Calculated properties

silicon (amorphous, hydrogenated, 10 at.% H, cell formula H<sub>12</sub>Si<sub>108</sub>), reaction Si-Si + HBr → Si-Br + H-Si of one molecule with one Si-Si bond, one 2.33 Å Si–Si′ bond selected for low TS energy, attacked Si with 4 Si nearest neighbors, leaving Si′ with 4, ∠Si–Si′–Si = 89°, 111°, 134° from this bond
functional: r2SCAN+rVV10
remark: this method missed its lab check on reaction energies; a learned potential made the glass; other bonds change too; some cells of the glass have a lower form; the attacked bond doesn't fully break
ΔE<sub>r</sub> with respect to the isolated gas molecule and the empty glass host (exothermic if < 0): -0.39 eV

Al transport along the Σ11 (113)/[1-10] symmetric tilt grain boundary in face-centred cubic Rh
functional: PBEsol
remark: the same calculation in r2SCAN missed its lab check
E(substitutional Al) − E(most stable Al state there): 0.00 eV
energy of substitutional Al paired with an Rh-site vacancy, relative to the lowest-energy Al state there: 1.65 eV
E(Al interstitial or interstitialcy) − E(most stable Al state there): 2.75 eV

gallium monoarsenide (GaAs), Cr substituting for Ga (CrGa), neutral charge state, spin magnetic moment 3 μ<sub>B</sub>
functional: r2SCAN + T-matrix and Boltzmann transport
remark: this method missed its lab check; leaves out scattering by the defect's spin or reorientation; rough, as its electronic state depends on the k-points
defect concentration giving Δκ<sub>L</sub>/κ<sub>L</sub>,0 = −10% at 300 K: 1.4e+18 cm⁻³
defect concentration giving Δκ<sub>L</sub>/κ<sub>L</sub>,0 = −50% at 300 K: 5.3e+19 cm⁻³

post-reaction complex for the gas-phase ligand metathesis InHF<sub>2</sub> + SiH<sub>4</sub> → InH<sub>2</sub>F + SiH<sub>3</sub>F, spin multiplicity 1
functional: r2SCAN-D4//ωB97X-D3(BJ)
remark: not checked against measurements
enthalpy minus the summed enthalpies of the isolated reactants, all at 298 K: -111.1 kJ mol⁻¹

hydroxylated m-ZrO<sub>2</sub>(-111) at a bridging OH coverage of 4.5 nm⁻², S atom (in OS; bonded to O, and to 2 O of the surface) of reacted SOCl2 (split into OS (on O and Zr), HCl (with H from the slab, on Zr) and Cl (on Zr)), surface concentration Γ = 0.75 nm⁻²
functional: HSE06 ΔSCF on r2SCAN+rVV10 geometries
remark: its lab check passed, but had no case like this; other products may be lower
S 2p3/2 BE (vs. E<sub>vac</sub> of the adsorbate-free surface, one-point calibration to experiment): 172.48 eV

Ir [Fm-3m], free-standing 3.95 nm thick (110) film, 29 atomic layers
functional: PBEsol + non-self-consistent spin-orbit coupling on rescaled r2SCAN geometries
remark: a lower magnetic state may have been missed
Fermi-level DOS per atom: 0.975 states/(eV atom)

hexagonal pentatitanium trisilicide (Ti<sub>5</sub>Si<sub>3</sub>) [P6<sub>3</sub>/mcm, No. 193], Ir diffusion by exchange with a vacancy, occupying the Ti lattice site, associated with a missing Ti atom
functional: optB86b-vdW on r2SCAN geometries
remark: not checked against measurements
E<sub>b</sub>(solute–vacancy), with E<sub>b</sub> > 0 for attraction: 0.34 eV

bare rutile GeO2(110), ordered monolayer of the carboxylic acid C19H38O2 (R-COOH → RCOO* + H*, R = octadecyl, H* on a surface anion)
functional: r2SCAN+rVV10 on rev-vdW-DF2 geometries
remark: not checked against measurements; sensitive to the slab's thickness; a small difference, which magnifies errors
incremental reaction energy per added molecule (2.80 → 3.74 nm⁻², negative if exothermic): -3.4 eV
incremental reaction energy per added molecule (3.74 → 4.20 nm⁻², negative if exothermic): -1.3 eV

(111)-oriented silicon in which every top surface atom carries one H atom, etch step (*Si)3SiBr + HCl(g) → (*Si)2SiBrCl + *SiH (HCl breaking the Si-Si back bond), lateral cell size: 1.15 nm²
functional: r2SCAN+rVV10
remark: this method missed its lab check on barriers; a higher saddle may lie on the way; a lower path may exist; other bonds change too
forward barrier from the adsorbed state: 2.11 eV
ΔE‡ measured from the separated reactants: 1.93 eV
activation barrier in the backward direction from an intermediate: 1.81 eV

the second intermediate in the aqueous cleavage of the Si-N bond of Si(NH2)2(OH)-NHSiH3 (a cluster model of silicon nitride) by acid hydrolysis with H3O⁺, 2 further explicit waters, etchant at 1 mol/L, associative path; at this point: adduct
functional: B3LYP-D4/C-PCM
Si–N distance to the leaving group: 1.749 Å

gaseous CoCp(CO)(py), name: carbonyl(cyclopentadienyl)(pyridine)cobalt
functional: ωB97X-D3(BJ)
remark: a ground state's spin is unsure
Hirshfeld spin density on the CO ligand: -0.08
Hirshfeld N<sub>α</sub> − N<sub>β</sub> on the pyridine ligand: 0.06

CHCN(ads) → CH(ads) + CN(ads) on η2-phase CuAl(001), Al/Cu-terminated, Miller indices referred to axes b < c < a
functional: harmonic transition-state theory on r2SCAN+rVV10//rev-vdW-DF2
remark: the same calculation in rev-vdW-DF2 missed its lab check on barriers
log10 of the forward rate constant in s⁻¹ at 200 °C: -9.1
log10 of the forward rate constant in s⁻¹ at 300 °C: -5.1
log10 of the forward rate constant in s⁻¹ at 400 °C: -2.3
log10 of the reverse rate coefficient in s⁻¹ per surface site at 300 °C, for unit coverages of the reacting species: -1.0

(101) surface of α-cristobalite SiO<sub>2</sub> with 4.9 Q³ silanols/nm², band of the bend of OH bonded to Sn (mixed with the bend of OH bonded to Si; one mode per cell) at the reacting site after the step Sn-O-H* + HfCl4 → Sn-O-HfCl3* + HCl (earlier: SnCl4 binds at O-H and loses Cl as HCl, then H2O replaces the grafted group's Cl with OH, releasing HCl (three times)), slab model with a cell area of 1.6 nm²
functional: rev-vdW-DF2
remark: not checked against measurements; the product may have lower forms
per-cell infrared absorption intensity for light polarized normal to the surface: 10 km/mol

uncovered (110) surface of TiO<sub>2</sub> with the rutile structure, ordered monolayer of the carboxylic acid C12H24O3 (R-COOH → RCOO* + H*, R = 11-hydroxyundecyl, H* on a surface anion), packing density 3.49 molecules/nm², 2 per supercell
functional: optB88-vdW on rev-vdW-DF2 geometries
remark: this kind of calculation missed its lab check; sensitive to the slab's thickness; such changes were mostly too negative
work function shift relative to the uncoated surface, from the vacuum potential step in the absence of band bending: -1.01 eV

InAl3As4 [P-43m], Na on Al's site, an ordered alloy, in the growth that favours it most, with chemical potentials relative to the elements of -0.92 eV for Na and -1.14 eV for Al
functional: r2SCAN with HSE06 band edges
remark: the defect may not keep this charge in a larger cell; not checked against measurements
formation energy (charge +2, Fermi level at VBM): 3.20 eV

indium monophosphide (InP) [F-43m, No. 216], ordered B-for-In substitution (1 per 8 In sites), In<sub>7</sub>BP<sub>8</sub> (F-43m), uncharged cell, stretched in the [111] direction with all other strains free to relax
functional: PBEsol
remark: not checked against measurements; the structure may change to another form before the highest stress; earlier instabilities weren't tested; the guest probably rearranges at a first, lower peak
ideal tensile strength (a later, higher peak of the true stress): 10.7 GPa

HfSiO4 [I41/amd], Si on Hf's site next to Ti on Hf's site, charge -1, spin 1/2, about Cs symmetry, nucleus: O with 2 Si at 1.64 to 1.69 Å, 2.84 Å from the atom with the most spin
functional: r2SCAN on HSE06 geometries
remark: in a test radical the isotropic part was over 25% off the all-electron value
Fermi contact hyperfine coupling a<sub>iso</sub> of ¹⁷O: -12.3 MHz
¹⁷O anisotropic HFCC A<sub>aniso</sub> (A∥ = A<sub>iso</sub> + 2A_aniso): -2.96 MHz

B at the coincidence interface of Ru(0001) with Ti(0001), one solute atom per 1.01 nm², matched at 16:13 surface cells, rotated by 13.9°, Ti strained by 2.2% and 2.2%
functional: RPBE
remark: not checked against measurements; an idealized interface, with no sites tried inside the Ti
E<sub>seg</sub>,min (from a bulk Ru interstitial site, negative if bound): -1.41 eV

Mo<sub>3</sub>Si(110) surface reaction SiH<sub>3</sub>Cl* → SiH<sub>2</sub>Cl* + H* (Si-terminated slab, 8.9 at./nm² of preadsorbed Si), periodic surface cell of 1.35 square nanometres
functional: RPBE//rev-vdW-DF2
remark: it binds differently on the clean surface
change in transition-state energy from the clean surface, with both energies relative to the gas: 1.33 eV

bixbyite diindium trioxide, vacancy-Mo pair (VIn–MoIn), 6-fold O-coordinated In site (mean distance 2.18 Å) and 6-fold O-coordinated In site (mean distance 2.19 Å), total magnetic moment 1 μB for q = +1 and 0 μB for q = 0
functional: r2SCAN
remark: one charge is never the lowest (negative U)
generalised configuration coordinate offset ΔQ between the +1 and 0 charge states: 2.48 amu^½ Å
largest shift in atomic position between the relaxed +1 and 0 charge states: 0.16 Å

the reaction RuH2(PF3)4* → RuH2(PF3)3* + PF3* on Al-terminated RuAl(100) precovered with 14.9 Al per nm², 1.61 nm² cell
functional: r2SCAN+rVV10//rev-vdW-DF2
remark: the same calculation in rev-vdW-DF2 missed its lab check on clean surfaces' barriers; the layer is metastable; the clean surface's value is doubtful
change in transition-state energy from the clean surface, with both energies relative to the gas: 0.35 eV

H<sub>3</sub>PO<sub>4</sub>-mediated Si–O bond scission in the SiO<sub>2</sub> model cluster Si(OH)<sub>3</sub>-OSi(OH)<sub>3</sub> in water, +1 explicit H2O, [etchant] = 1 M, associative route
functional: ωB97M-V/C-PCM//B3LYP-D4
remark: this method missed its lab check
Gibbs free energy barrier at 25 °C (largest rise from the reactants or any preceding minimum): 80.7 kJ mol⁻¹
common logarithm of the transition-state theory (TST) rate per bond per second in 1 molar etchant at 25 °C: -1.3

4H-SiC [P63mc], N on C's site next to interstitial N, on the quasi-cubic site of C, net spin 1 μB at charge +1 and 0 μB at charge 0, in a metastable form at charge 0
functional: HSE06
remark: it has rearranged away from the named sites; other motions may carry the capture; the carrier changes its orbital on the way; such barriers missed their lab check, and real ones can be far lower
electron capture barrier from Marcus theory (initial charge state +1): 0.07 eV

amorphous In-Ga-Zn-O (In:Ga:Zn = 1:1:2), O atom (bonded to 1 In, 1 Ga and 2 Zn; 3.05 Å from the defect) at an O vacancy (charge +2; the missing O was bonded to 2 In, 1 Ga and 1 Zn; nearest metals In at 2.3 Å, Zn at 2.5 Å, Ga at 2.8 Å, In at 2.8 Å and Ga at 3.0 Å)
functional: LAK on r2SCAN geometries
remark: such values missed their lab check; a learned potential made the glass; the sign means little, as η is near 1
¹⁷O NMR quadrupolar coupling parameter C_Q: -4.02 MHz

As<sub>2</sub>Se<sub>3</sub> (amorphous), reaction As-Se + HF → As-F + H-Se of one molecule with one As-Se bond, local geometry of one site selected for a low transition state: As–Se 2.41 Å, As–Se–As 89°, 3 Se nearest neighbours at the attacked As, 2 As at the leaving Se
functional: r2SCAN+rVV10
remark: a learned potential made the glass
ZPVE contribution to the reactant-complex energy (w.r.t. the infinitely separated molecule and glass): 0.05 eV
ΔE<sub>ZPE</sub> at the TS (vs. free gas + empty glass): -0.07 eV
ZPVE contribution to the reaction energy ΔE<sub>r</sub> (w.r.t. the gas-phase reactant and guest-free glass): 0.00 eV

NH<sub>3</sub>* + O* -> NH<sub>2</sub>* + OH* on Mo/Si-terminated tetragonal MoSi<sub>2</sub> (110)
functional: harmonic transition-state theory on RPBE//rev-vdW-DF2
200 °C forward rate constant per site at unit coverages, log10(k/s⁻¹): 1.6
300 °C forward rate constant per site at unit coverages, log10(k/s⁻¹): 3.3
400 °C forward rate constant per site at unit coverages, log10(k/s⁻¹): 4.5
log10 of the reverse rate coefficient in s⁻¹ per surface site at 300 °C, for unit coverages of the reacting species: 9.3

the aqueous cleavage of the In-O bond of InCl2(H2O)-OIn(OH)2(H2O) (a cluster model of In2O3) by OH⁻, 3 further explicit waters, etchant at 1 mol/L, hydrolysis
functional: r2SCAN-D4/SMD//B3LYP-D4
remark: this method missed its lab check; the change with temperature is unreliable; the metal has fewer neighbors than in many solids, so may react far more easily than its film; the metal may hold too few waters; ωB97M-V's barriers on metals are below measured ones; forms with a further bridge, which can be much lower, were left out
common logarithm of the transition-state theory (TST) rate per bond per second in 1 molar etchant at 80 °C: 8.8

dissociation of Al(acac)(CH<sub>3</sub>)<sub>2</sub>* into Al(CH<sub>3</sub>)<sub>2</sub>* and acac* (acac = acetylacetonate) at Cu(111), acac: acetylacetonate
functional: harmonic transition-state theory on optB88-vdW//rev-vdW-DF2
remark: the same calculation in rev-vdW-DF2 missed its lab check on barriers; DFT didn't follow the whole path
log10 of the forward rate constant in s⁻¹ at 200 °C: -3.4
log10 of the forward rate constant in s⁻¹ at 300 °C: -0.6
log10 of the forward rate constant in s⁻¹ at 400 °C: 1.4
log10 of the reverse rate coefficient in s⁻¹ per surface site at 300 °C, for unit coverages of the reacting species: 12.0
log10 of the probability of reaction per surface impingement from the gas at 300 °C: -10.0

amorphous Ga2O3, O atom (neighbours Ga at 1.82 Å (which has 4 O), Ga at 1.84 Å (5 O), Ga at 2.34 Å (4 O); 2.8 Å from the defect) at an O vacancy (charge 0; the missing O was bonded to 3 Ga; nearest metals Ga at 1.7 Å, Ga at 1.7 Å, Ga at 2.1 Å, Ga at 3.1 Å and Ga at 3.2 Å), 1 eV broadening, energy scale calibrated to ZnO's measured peak
functional: LAK with a full core hole on r2SCAN geometries
remark: such values missed their lab check; a learned potential made the glass
oxygen K-edge XAS onset (0.25 Mb cross-section threshold): 532.00 eV
normalized first moment of the O K-edge XAS spectrum over 528–548 eV: 538.23 eV
photon energy of the 1st of 3 absorption maxima at the oxygen K edge: 533.9 eV
photon energy of O K-edge absorption peak 2 of 3: 537.3 eV
energy position of peak 3 of 3 in the O K-edge absorption spectrum: 540.0 eV

a shorted capacitor of polar (Pca21) HfO2 (111) between Ru(0001) electrodes, 6 cation planes thick, hcp Ru strained to fit the film, abrupt single-domain model, polarization counted from cubic fluorite, with 1 O added for each outermost cation at its top interface, polarized away from the top interface
functional: r2SCAN+rVV10
remark: not checked against measurements
electric field in the film perpendicular to the interfaces (positive in the polarisation direction): -4.6 MV/cm

adsorbate-free W(110) surface, ordered monolayer of the carboxylic acid C12H22O2 (R-COOH → RCOO* + ½ H2, R = undec-10-enyl), packing density 4.72 molecules/nm², 1 per supercell
functional: rev-vdW-DF2
remark: this kind of calculation missed its lab check; such tilts were far too large; a carboxylate has bent over, and binds through its carbon too
inclination of the molecular tails to the surface normal: 35 deg

amorphous In-Zn-O with In:Zn = 1:5, O atom (bonded to 1 In and 3 Zn; 3.78 Å from the defect) at interstitial H (charge +1; as a hydroxyl; nearest metals Zn at 2.3 Å, Zn at 2.4 Å, Zn at 2.5 Å, Zn at 2.6 Å and Zn at 3.1 Å)
functional: r2SCAN
remark: such values missed their lab check; a learned potential made the glass
¹⁷O NMR quadrupolar coupling parameter C_Q: 1.59 MHz
quadrupolar asymmetry parameter η<sub>Q</sub>: 0.79